Calculated properties

- Si2H6 adsorbed on Si-terminated IrSi(011) (axes b < a < c) precovered with 7.6 Si per nm², 1.57 nm² cell: r2SCAN+rVV10//rev-vdW-DF2 (remark: the same calculation in rev-vdW-DF2 missed its lab check on clean surfaces) chemisorption or physisorption energy (negative if bound) -0.45 eV
- Zn/Ta co-substituted rutile TiO₂ (4 Zn and 8 Ta per 12 f.u., each replacing one Ti), most stable configuration found, fully relaxed, P42/mnm symmetry, ideal rutile axes, a ≤ b: PBEsol on r2SCAN+rVV10 geometries (remark: this method missed its lab check) a-axis high-frequency permittivity ε∞ 5.52, electronic dielectric constant ε∞ along b 5.52, optical permittivity ε∞ along c 5.92
- bilayer of α-In2Se3-type In2Te3 (fourfold side down) in AbBcA AbBcA stacking, stacking listed bottom to top, anions in uppercase: rev-vdW-DF2 (remark: not checked against measurements; rough, as the gap is nearly or fully closed; a layer's own planes slip at some shifts, so it may keep its form only by symmetry) potential step ΔV (upper minus lower vacuum) -1358.5 mV
- O-site F in amorphous Ga-Zn mixed oxide ([Ga]:[Zn] = 2:1), O site originally coordinated by two Ga at 1.83 and 1.84 Å and one Zn at 2.02 Å: HSE06 (relaxed in HSE06) (remark: a learned potential made the glass; not checked against measurements; one site in one model) O-vacancy filling reaction energy vs. ½F₂ (q_empty = 0, q_filled = +1, EF at CBM, favorable below zero) -3.88 eV
- gas-phase insertion Si(CH3)3(N(CH3)2) + SiCl2 → CH3N(CH3)Si(CH3)2SiCl2CH3: ωB97M-V//ωB97X-D3(BJ) ΔG_rxn (400 °C, 1 bar) -22.3 kJ mol⁻¹
- MoSi₂ [I4/mmm, tetragonal], Cr diffusion via vacancies, replacing molybdenum, with a molybdenum-site vacancy as its partner: PBEsol on r2SCAN geometries (remark: the same calculation in r2SCAN missed its lab check; may not be converged with the cell's size; an upper bound) activation energy of diffusion at a fixed vacancy concentration 6.20 eV
- interstitial O near the interface of SiO2 on Si(111), 6.2 Å into the amorphous SiO2 from interface 1, bonded to 2 Si at charge 0, bonded to 2 Si at charge -2: HSE06 (remark: one site in one model; its depth differs with its charge) net spin moment of the cell at charge -2 0.00 μ_B, shortest bond length of the O atom, to Si, charge state -2 1.584 Å, Q(O) from IAO analysis, charge state -2 -0.95 e
- SiH3(NiPr2) adsorbed on Ge(100)-(2×1), with one OH and one H on each dimer, and every OH on the same side of the row, coverage 0.78 per nm², intact: r2SCAN+rVV10 (remark: at best metastable, as a reacted form is lower in r2SCAN+rVV10) adsorbate net charge from Bader analysis 0.04 e, adsorption-induced vacuum level shift -0.27 eV
- α-cristobalite SiO2(101) with 2.4 OSiMe3 and 2.4 OH per nm², S atom (in a molecule with no bond to the surface; bonded to 3 O and C) of intact adsorbed MeSO3H, coverage 0.61 per nm²: r2SCAN on r2SCAN+rVV10 geometries (remark: one of several forms of this termination) S Bader charge (ground state) 3.19 e, atoms-in-molecules (AIM) charge on S with the core vacancy present and its charge counted 2.36 e, number of electrons gained by the adsorbate on core-hole formation from Bader analysis, which overestimates the charge transfer 0.09
- fluorinated bixbyite Y₂O₃(111) surface (3.1 bridging F/nm²), C atom (in C5H7O2; bonded to O and 2 C; one of 2 alike) of reacted acetylacetone (enol) (split into C5H7O2 (on Y) and H (on O)), θ = 0.52 nm⁻²: r2SCAN ΔSCF on r2SCAN+rVV10 geometries (remark: not checked against measurements; other products may be lower; less sure, as electrons probably drifted into a level that the hole pulls down) carbon 1s core-level binding-energy shift relative to C bonded to O and 2 C in gaseous Hacac, C-O 1.25 Å, C-C 1.43 to 1.50 Å -1.03 eV, final-state (screening) part of the C 1s shift (relative to C bonded to O and 2 C in gaseous Hacac, C-O 1.25 Å, C-C 1.43 to 1.50 Å) -1.23 eV
- PdSi [Pnma, orthorhombic], freestanding 0.97-nm-diameter nanowire oriented along the [100] direction, 28 atoms per unit cell, composition Pd₁₄Si₁₄: r²SCAN (remark: partly reconstructed from the ideal cut) DOS at EF 0.178 states/(eV atom)
- an extra Ir atom in amorphous GeSe2, mean over cells' lowest sites: HSE06 on r2SCAN geometries (remark: not checked against measurements; a learned potential made the glass; the guest binds to a flaw of the glass in some cells) (+/0) level relative to the valence band maximum 0.90 eV, (0/-) level relative to the valence band maximum 0.93 eV
- formation of RhH(SH)Cl(CO) from RhCl(CO) and H₂S by gas-phase oxidative addition: ωB97X-D3(BJ) charge on the rhodium centre in the product by Hirshfeld partitioning 0.35 e
- reaction AlH(CH3)2* → Al(CH3)2* + H* on Al-terminated RuAl(100) precovered with 1.9 chd per nm², 1.61 nm² cell, chd: 1,3-cyclohexadiene: RPBE//rev-vdW-DF2 (remark: the program warned about an electronic state) activation energy (Ea) relative to the adsorbed reactant state 0.92 eV, activation barrier for the back reaction starting from separately adsorbed products 0.15 eV, apparent activation energy relative to the gas-phase reactant -0.10 eV
- β-Si₃N₄ [P6₃/m, hexagonal], defect pair of a missing N atom and Hf incorporated on the Si sublattice, on N bonded to 3 Si at 1.73 Å on average, magnetization 1 μB per cell at charge +2 and 0 μB per cell at charge +1: HISS + one-dimensional multiphonon theory with HSE06 coupling (remark: one charge is never the lowest (negative U); one vibration describes it poorly; other routes probably dominate; such values missed their lab check badly, and real capture can be far faster) direct multiphonon hole capture cross-section at 300 K, charge state +1 1.6e-22 cm²
- reaction Ru(C2H5)Cp(CO)2* → RuCp(CO)2* + C2H5* on Ru(10-15) precovered with 4.1 C2H5 per nm², supercell area of 1.69 nm²: harmonic transition-state theory on r2SCAN+rVV10//rev-vdW-DF2 (remark: the same calculation in rev-vdW-DF2 missed its lab check on clean surfaces' barriers; may be too fast, as any rise to the separated fragments isn't counted) log10 of the forward rate constant in s⁻¹ at 200 °C 6.3, log10 of the forward rate constant in s⁻¹ at 300 °C 7.6, log10 of the forward rate constant in s⁻¹ at 400 °C 8.5
- a shorted capacitor of tetragonal (P4mm) PbZr0.5Ti0.5O3 (001) between TiC(001) electrodes, 17 cation planes thick, ending in (Zr,Ti)O2, ordered alloy, rock-salt TiC strained to fit the film, abrupt single-domain model: LDA on r2SCAN+rVV10 geometries (remark: the same calculation in r2SCAN+rVV10 missed its lab check; the electrode is strained by up to 7.7%; carriers spilled into the film in r2SCAN+rVV10, so barriers and fields reflect a pinned band edge, not the interface; includes any change in the interface's bonding) electron barrier change ΔΦn upon polarization switching (away from the electrode minus toward it) 1.05 eV
- Si, defect pair of substitutional Sn and substitutional N, overall spin moment 1 μB when the defect charge is 0, 0 μB when it is -1: r²SCAN ΔQ in the one-dimensional configuration coordinate diagram (0/-1) 2.24 amu^½ Å, max. atomic displacement, 0/-1 0.31 Å
- hafnon (HfSiO₄), interstitial Ni atom, using elemental reference phases for the atomic chemical potentials: HSE06 (remark: a lower state may be missing; a hybrid suits this metal reservoir poorly; not checked against measurements) midgap formation energy 2.82 eV, most stable charge state with the Fermi level at midgap 1 e, defect formation energy at the valence band maximum (q = +3) -4.48 eV, defect formation energy at the valence band maximum (q = +2) -4.21 eV, defect formation energy at the valence band maximum (q = +1) -0.80 eV, defect formation energy at the valence band maximum (q = 0) 4.32 eV
- amorphous Ga-Zn mixed oxide with a molar Ga-to-Zn ratio of 5:1, O atom (bonded to 2 Ga and 1 Zn; 3.18 Å from the defect) at an O vacancy (charge 0; the missing O was bonded to 2 Ga and 1 Zn; nearest metals Zn at 1.6 Å, Ga at 1.7 Å, Ga at 1.7 Å, Ga at 3.2 Å and Ga at 3.7 Å): HSE06 on r2SCAN geometries (remark: such values missed their lab check; a learned potential made the glass) ¹⁷O quadrupolar coupling constant C_Q 6.04 MHz
- glassy HfF₄, reaction Hf(OCH3)3* + F* + CH3OH(g) → Hf(OCH3)4* + HF(g) at a top Hf atom (originally bonded to 6 F), 1.39 nm² supercell: rev-vdW-DF2//r2SCAN+rVV10 (remark: not checked against measurements; a state may be metastable; one site of one small amorphous model) reaction energy of the ligand's uptake 0.51 eV
- bare InSb(110), reaction Zn(CH3)2(g) → ZnCH3* + CH3* (dissociative adsorption; ZnCH3 goes to the Sb atom and CH3 to the In atom) at two bonded surface atoms (bare In and bare Sb), 1.80 nm² supercell: r2SCAN+rVV10 d(Zn–Sb) at the TS (bond formed) 2.64 Å, d(C–In) at the TS (bond formed) 2.32 Å, transition-state interatomic distance of the Zn–C bond broken in the reaction 2.38 Å, lower bound on the imaginary mode frequency at the first-order saddle point 66 cm^-1
- monolayer MgCl₂ on monolayer PtSe₂ in antiparallel AbC BaC stacking, atomic planes listed from the bottom, A/B/C for anions, layers strained to share one in-plane unit cell: rev-vdW-DF2 (remark: not checked against measurements; sensitive to the choice of valence shells) energy difference relative to the AbC AcB stacking configuration -1.63 meV per unit cell, van der Waals gap (distance between facing atomic planes) 3.169 Å
- Si–O bond cleavage in Si(OH)F₂-OSiH₃ (a cluster model of SiO₂) by HF in aqueous solution, associative pathway, 2 additional explicit waters, etchant concentration 1 mol/L: DLPNO-CCSD(T)/CBS//B3LYP-D4 plus ωB97M-V/SMD solvation (remark: this method missed its lab check; in ωB97M-V/SMD it lies below a neighboring minimum, so is no barrier from that side) relative Gibbs energy of TS2 (hydrogen transfer, 25 °C, separated reactants as zero) 33.3 kJ mol⁻¹